DFT results

transition-state theory on r2SCAN+rVV10 run on hydroxylated (101) surface of α-cristobalite SiO2, 4.9 OH nm⁻², all single silanols, reaction O-Mg(C5H5)* + NH3 → O-Mg(NH2)* + CpH (co-reactant's ligand exchange; following O-H* + MgCp2 → O-Mg(C5H5)* + CpH; the grafted Mg is bonded to one O and one OH of the surface), surface supercell of 1.63 nm² (remark: this method missed its lab check on barriers) finished: lg(r/s⁻¹) per free surface site, gas → TS, 1 Torr, 300 °C = 0.1, lg(r/s⁻¹) per free surface site, gas → TS, 1 Torr, 400 °C = 0.4, base-10 logarithm of the rate constant (s⁻¹) at 100 °C, with the adsorbed state as the initial state = -4.3, base-10 logarithm of the rate constant (s⁻¹) at 200 °C, with the adsorbed state as the initial state = -0.7, base-10 logarithm of the rate constant (s⁻¹) at 300 °C, with the adsorbed state as the initial state = 1.7, base-10 logarithm of the rate constant (s⁻¹) at 400 °C, with the adsorbed state as the initial state = 3.3
ωB97M-V with measured sublimation enthalpies run on reaction IrF6(g) + (CH3)3CNH2(g) → Ir(s) + CH3CCH(g) + HCN(g) + 6 HF(g) (remark: this method missed its lab check) finished: ΔH_rxn(298 K) = -2.66 eV
r2SCAN meta-GGA run on amorphous indium zinc oxide with an atomic In:Zn ratio of 5:1, O atom (bonded to 5 In; 3.91 Å from the defect) at an O vacancy (charge +2; the missing O was bonded to 3 In; nearest metals In at 2.0 Å, In at 2.3 Å, In at 2.7 Å, In at 3.2 Å and In at 3.3 Å) (remark: not checked against measurements; a learned potential made the glass; without the cell's charged background, about 0.2 eV higher per unit of positive charge; with the core hole its sign may differ) finished: O 1s binding energy shift in the initial-state approximation, relative to the O mean in the pristine film = 0.31 eV, O 1s binding energy shift in the initial-state approximation, relative to the same atom without the defect = 0.09 eV
transition-state theory on rev-vdW-DF2//r2SCAN+rVV10 run on amorphous Si3N4 with 4.3 NH2 and 4.3 NH per nm², reaction N-H* + Ru(EtCp)2 → N-Ru(EtCp)* + EtCpH (Ru(EtCp)2 = bis(ethylcyclopentadienyl)ruthenium) at a full inhibitor layer of trichloro(propyl)silane (bound by Si(nPr)Cl3 + H* → SiC3H7Cl2* + HCl; 2.6 per nm²), less one molecule per cell,, 1.16 nm² cell, gas at 10 Pa (remark: not checked against measurements; its edge-sharing tetrahedra may be unusually reactive; one patch of a glass that a learned potential made; the slab has a lower form; with estimated vibrations) finished: activation energy for reaction out of the adsorbed state from the Arrhenius equation at 250 °C = 3.59 eV, log10 of the rate constant from the adsorbed state in s⁻¹ at 250 °C = -21.6, log10(k_−1/s⁻¹) for the reverse step at 250 °C = 6.4, log10 of the reaction probability at 250 °C = -34.5
r2SCAN+rVV10//rev-vdW-DF2 run on dissociation of adsorbed CH2NH into CH2N* and H* on Si-terminated C54 TiSi2(111) (remark: not checked against measurements) finished: reaction energy with each species adsorbed separately = 0.40 eV
r2SCAN meta-GGA run on F_O in amorphous In-Ga-Zn-O (In:Ga:Zn = 1:1:2) (remark: a learned potential made the glass; not checked against measurements) finished: intersite standard deviation of the energy change on filling the oxygen vacancy (per ½F2 consumed, vacant site charge 0, filled site charge +1, εF at the CBM) = 0.36 eV, intersite standard deviation of the energy change on filling the oxygen vacancy (per ½F2 consumed, vacant site charge +2, filled site charge +1, εF at the CBM) = 0.48 eV
rev-vdW-DF2 run on Si(100)-(2×1), with one OH and one H on each dimer, and every OH on the same side of the row, band of the rock of CH3 bonded to C (mixed with the rock of CH3 bonded to N; C-C stretch of CH3 bonded to C; the highest in wavenumber of 3 such; 4 modes per cell) at the reacting site after the step O-H* + Hf(NEtMe)4 → O-Hf(NEtMe)3* + HNEtMe, 1.2 nm² cell (remark: the product may have lower forms) finished: intensity-weighted band centre (harmonic) = 1057 cm⁻¹
DFT-LDA run on polar Pca2₁ phase of HfO2 with 6.25 cat.% Ca and compensating vacancies on 3.12% of O sites, cell and ions relaxed to zero stress, single Hf30Ca2O62 SQS cell, single-domain state, 1 along the long axis, 3 along P measured from the fluorite phase (remark: not checked against measurements) finished: stiffness tensor element c11 = 388 GPa, stiffness tensor element c22 = 382 GPa, stiffness tensor element c33 = 384 GPa, stiffness tensor element c23 = 134 GPa, stiffness tensor element c13 = 133 GPa, stiffness tensor element c12 = 162 GPa
HSE06 on r2SCAN+rVV10 geometries run on orthorhombic HfO2 (Pbcn, nonpolar) doped with 3.12 cation% La and 1.56 anion% F, stress-free, Hf31LaO63F SQS supercell, one configuration (remark: not checked against measurements) finished: calculated E_gap (counting any defect levels) = 6.5 eV
a collision-limit estimate on PBE0-D3(BJ) with Lindemann falloff run on gas-phase reaction BBr3 → BBr2 + Br (remark: not checked against measurements) finished: lg(k_upper / s⁻¹) at 300 °C, 100 Pa of N2 = -23.5
PBEsol + Landauer transport run on Sn-decorated Σ3 (112)[1-10] coherent twin boundary of bcc Mo, substitutional solute on the Mo site, 1.37 atoms nm⁻² (remark: the same calculation in r2SCAN missed its lab check on pure metals' clean boundaries; may not be converged) finished: solute contribution to the specific grain boundary resistance = 0.158 fΩ m², ASR (area-specific resistance) = 0.806 fΩ m², ⟨R⟩, average electron reflection probability = 50.0 %, Landauer conductance per unit area = 0.6204 ×10¹⁵ S/m²
r2SCAN meta-GGA run on w-ZnO:Mg with Mg at 50% of cation sites, filling adjacent (0001) cation layers successively, variable-cell relaxation to zero stress, Zn24Mg24O48 supercell (remark: not checked against measurements) finished: a-axis length = 3.259 Å, c-axis lattice constant = 5.137 Å